Simulation summary

[r2SCAN meta-GGA] Ca5Pd4Ag (P4/mmm), (110) surface, 7.4 Å film: γ_surf = 0.79 J/m²
[DFT (PBEsol)] GaInO3 II, S incorporated on the O sublattice (4-fold site), 1 in 18: calculated maximum gap around the Fermi energy = 1.186 eV, calculated HOMO-LUMO gap = 1.186 eV; vs experiment: undoped GaInO3 (β-Ga2O3 type, C2/m): band gap 3.3 eV (approximate)
[mBEEF] ScURe4 (P63mc) (remark: doubtful: it includes the strain energy of another functional's geometry): formation energy from the elements = -0.02 eV per atom
[r2SCAN+rVV10] ZnCa (R-3m), Ni incorporated on the Zn sublattice, 1 in 14: DOS within ~0.4 eV of EF = 0.712 states/eV per atom
[r2SCAN meta-GGA] Hf4GeC2Bi(11-20) (P-6m2), 8.3 Å film: γ_surf = 1.81 J/m²
[HSE06 hybrid DFT] Bi2Pd3S2 (I213), neutral Bi vacancy, 28-atom cell: DOS within ~0.4 eV of EF = 0.215 states/eV per atom
[HSE06 hybrid DFT] TaSr2N3(001) (C2/c), 6.2 Å film: calculated direct gap Eg,dir = 2.338 eV
[DFT (PBEsol)] Ta2WC3 (I4/mmm), (001) surface, 6.6 Å film: DOS within ~0.2 eV of EF = 0.447 states/eV per atom
[HSE06 hybrid DFT] GaAlZnSeTe3 (P1): electron effective mass m* = 0.40 m₀
[r2SCAN+SOC] HfYN2 (R-3m): volume = 12.9 A^3/atom
[r2SCAN meta-GGA] Sr2CoCuP2 (P-6m2): length of lattice vector a = 3.987 Å, c = 8.857 Å
[r2SCAN meta-GGA] Co6Cu (C2/m), (001) surface, 22.0 Å film: workfunction = 4.50 eV